Compound  System  Theory  Remark  Result
hydroxylated monoclinic HfO2(-111) surface (2.3 terminal OH/nm², 2.3 bridging OH/nm²)  Hf atom (in C3H8HfN; bonded to N, and to 3 O of the surface) of the adsorbed product of the step O-H* + (O)2Hf(NEtMe)2* → (O)3Hf(NEtMe)* + HNEtMe (earlier: Hf(NEtMe)4 binds at O-H and loses NEtMe as HNEtMe, then the grafted group loses NEtMe as HNEtMe to another O-H), adsorption density 0.76 nm⁻²  r²SCAN ΔSCF on r²SCAN+rVV10 geometries  not checked against measurements; the product may have lower forms; less sure for a transition metal in a compound  Hf 4f7/2 core-level shift with respect to Hf bound to 4 N in gas-phase TEMAH 0.73 eV; initial-state part of the Hf 4f7/2 shift (relative to Hf bonded to 4 N in gaseous Hf(NEtMe)4) 1.34 eV; final-state (screening) part of the Hf 4f7/2 shift (relative to Hf bonded to 4 N in gaseous Hf(NEtMe)4) -0.61 eV
p(2×2) asymmetric-dimer reconstruction of clean Si(100)  Hf atom (bonded to 4 Cl, and to 2 Si of the surface) of intact adsorbed HfCl4, adsorption density 0.85 nm⁻²  HSE06 ΔSCF on r²SCAN+rVV10 geometries  not checked against measurements; at best metastable, as a reacted form is lower; less sure, as electrons probably drifted into a level that the hole pulls down; less sure for a transition metal in a compound  Hf 4f7/2 chemical shift referenced to the hafnium atom bonded to 4 Cl in the free HfCl4 molecule -2.02 eV
hydroxylated α-cristobalite SiO2(101) (single silanols, 4.9 OH/nm²)  Hf atom (in C6H20HfN3O3Sn; bonded to 3 O and N, and to 2 O of the surface) of the adsorbed product of the step Hf-O-H* + Sn(NMe2)4 → Hf-O-Sn(NMe2)3* + HNMe2 (earlier: HfCl4 binds at O-H and loses Cl as HCl, then H2O replaces the grafted group's Cl with OH, releasing HCl (three times)), adsorption density 0.61 nm⁻²  HSE06 ΔSCF on r²SCAN+rVV10 geometries  not checked against measurements; the product may have lower forms; less sure for a transition metal in a compound  Hf 4f7/2 chemical shift referenced to the hafnium atom bonded to 4 Cl in the free HfCl4 molecule -1.99 eV
a-Si3N4 surface at coverages of 4.3 nm⁻² for NH2 and 4.3 nm⁻² for NH  Hf atom (bonded to 4 N, and to N of the surface) of intact adsorbed Hf(NMe2)4, adsorption density 0.86 nm⁻²  HSE06 ΔSCF on r²SCAN+rVV10 geometries  not checked against measurements; one small patch, and a learned potential made the glass; the surface is metastable, as it has a lower form; a bond of the surface opens; less sure for a transition metal in a compound  Hf 4f7/2 core-level binding energy shift relative to hafnium bonded to 4 nitrogen atoms in gas-phase tetrakis(dimethylamido)hafnium -0.12 eV
(2×1)-reconstructed Si0.5Ge0.5(100) with each dimer atom capped by a single H  Hf atom (bonded to H and 4 Br) of intact adsorbed HfBr4, adsorption density 0.82 nm⁻²  r²SCAN ΔSCF on r²SCAN+rVV10 geometries  not checked against measurements; one random arrangement of the alloy; less sure, as electrons probably drifted into a level that the hole pulls down; less sure for a transition metal in a compound  Hf 4f7/2 chemical shift referenced to the hafnium atom bonded to 4 Br in the free HfBr4 molecule -1.76 eV; screening contribution to the Hf 4f7/2 binding energy shift with respect to Hf bound to 4 Br atoms in gaseous HfBr4 -1.40 eV